First-principles data

A15 Mo3Sn, zirconium replacing molybdenum, 1 in 24 by SOGGA -> density of states within about 0.4 eV of the Fermi level 0.552 states/eV per atom
orthorhombic Ti2NbB4 (Immm), tantalum replacing niobium, 1 in 5 by hybrid DFT (HSE06) -> substitution energy 0.0 eV
hexagonal Ta4AuSiC2 (P-6m2), cadmium replacing gold, 1 in 4 by hybrid DFT (HSE06) -> substitution energy 0.5 eV
tetragonal Zr5Ti2N7 (I4/mmm), niobium replacing titanium, 10% Nb by r2SCAN+SOC -> density of states within about 0.4 eV of the Fermi level 0.389 states/eV per atom
monoclinic CaGdLi2Pb2 (C2/m) by HSE12s -> density of states within about 0.4 eV of the Fermi level 0.337 states/eV per atom, spin polarisation near the Fermi level -6.61 %, largest spin moment on one atom 7.174 μB
monoclinic K2Li2PbO4 (C2/m), neutral lithium vacancy, 27-atom cell by DFT (r2SCAN) -> mean outward shift of the defect site's first shell of neighbours 0.140 Å, largest shift of a host atom 0.212 Å
monoclinic TiSn4Se10 (C2/m), two-dimensional (2D) nanosheet, 2 layers by rVV10 -> cleavage energy 0.4 J/m²
NbPd3Zn2 (P4/mmm), (110) surface, 4.0 Å film by HSEsol (remark: doubtful: it includes the strain energy of another functional's geometry) -> surface energy 1.9 J/m²
tetragonal LaRu2SiAs (I4mm), (100) facet, 12.6 Å film by DFT (r2SCAN) -> surface energy 1.8 J/m²
monoclinic La4YLuO9 (Cm), neutral native oxygen interstitial, 30-atom cell, from the pure elements by DFT (r2SCAN) -> formation energy 0.8 eV
orthorhombic Co2NiCu5 (Pmm2) by BEEF-vdW -> density of states within about 0.4 eV of the Fermi level 0.752 states/eV per atom, spin polarisation near the Fermi level -42.55 %, largest spin moment on one atom 1.604 μB
V3Co2Ga2 (R-3m), Mo substituting for V (next to 4 Co, 6 Ga and 4 V), 1 in 12 by DFT-PBEsol -> density of states within about 0.4 eV of the Fermi level 0.996 states/eV per atom, spin polarisation near the Fermi level 12.61 %, net spin moment of the cell 7.313 μB, largest spin moment on one atom 0.696 μB
tetragonal Hf3TaMn4 (P4/mmm) by DFT (r2SCAN) (remark: doubtful) -> lowest optical phonon at the zone centre (negative if imaginary) -191.1 cm⁻¹
trigonal MgCuS2 (P3m1), (11-20) facet, 3.8 Å film by DFT (LDA) -> density of states within about 0.2 eV of the Fermi level 0.767 states/eV per atom
trigonal Pt3ZrTeSe7 (P3m1), bromine replacing selenium (site 7 of 7), 1 in 21 by HSE06+D3(BJ) -> substitution energy 1.0 eV
Fe3CoNi4 (R3m) by DFT-PBEsol -> lattice constant a 2.454 Å, lattice constant c 48.52 Å
monoclinic TaRuSi (P2_1/m) by r2SCAN+SOC -> computed band gap 0.0 eV [observed: TaRuSi (oI36, Ima2): band gap = 0 eV (a metal, no gap)]
Rh2Ga2Ge (P-3m1) by DFT (r2SCAN) -> lattice constant a 4.138 Å, lattice constant c 5.222 Å
cubic ThRhSb (F-43m), (110) facet, 11.7 Å film by DFT-PBEsol -> ionization potential 3.6 eV
monoclinic CaZrAsPO8 (Cm) by DFT-PBEsol (remark: doubtful) -> hole mass (harmonic mean over directions) 2.895 m_e
CoNiB2 (Pmc21) by hybrid DFT (HSE06) -> transverse speed of sound in a polycrystal 4.259 km/s, elastic Debye temperature 719.5 K
epsilon-iron carbide, neutral native carbon interstitial, 24-atom cell, C-rich by MACE-MPA-0 (machine-learned potential) (remark: doubtful: the cell's symmetry or starting geometry may have kept it from a lower structure) -> formation energy 1.6 eV
hexagonal Gd6FeBi2 (P-62m), cadmium replacing bismuth, 1 in 6 by DFT (r2SCAN) -> substitution energy 2.0 eV
orthorhombic Pt2Co5Cu (Cmmm) by DFT-PBEsol -> formation energy 0.0 eV per atom
rhombohedral AgAl6 (R-3m) by EAM (force field) -> lowest optical phonon at the zone centre (negative if imaginary) 44.76 cm⁻¹
tetragonal AgCu2Al2 (P4/mbm), (100) facet, 7.1 Å film by DFT (r2SCAN) -> mean distance to the nearest neighbour 2.552 Å, distance between the film's outermost nuclei 6.016 Å, shortest distance between two atoms 2.485 Å
orthorhombic ZrTiN (Pmmn), phosphorus replacing nitrogen, 1 in 8 by DFT (r2SCAN) -> density of states within about 0.4 eV of the Fermi level 0.636 states/eV per atom
CaIrFeGe2 (I-4m2) by DFT-PBEsol -> bulk modulus 118 GPa
orthorhombic CsLiHgSe2 (Cmme), indium replacing mercury, 1 in 6 by hybrid DFT (HSE06) (remark: doubtful: it includes the strain energy of another functional's geometry) -> substitution energy 1.0 eV
palmierite-type strontium orthovanadate by hybrid DFT (HSE06) -> computed band gap 5.4 eV [observed: optical gap = 3.85 eV (rhombohedral, fundamental absorption boundary, optical absorption)]
orthorhombic V2MoB4 (Immm), (100) facet, 7.5 Å film by OFR2 (remark: doubtful: it includes the strain energy of another functional's geometry) -> surface energy 3.5 J/m²
orthorhombic iron disilicide (FeSi2) (Cmce), manganese replacing iron (site 1 of 2), 1 in 8 by DFT (LDA) -> net spin moment of the cell 0.960 μB, largest spin moment on one atom 0.723 μB